Calculated properties

formula; space group; case; functional; Bader charge of Zr (ground state) [e]; change in the Bader charge of Zr (from the perfect crystal) [e]
monoclinic ZrO₂; P2₁/c, No. 14; H interstitial paired with Ta on the Zr site, charge 0, atom: Zr with 7 O at 2.05 to 2.31 Å and 1 H at 2.34 Å, 2.3 Å from the defect; r²SCAN; 2.65; -0.01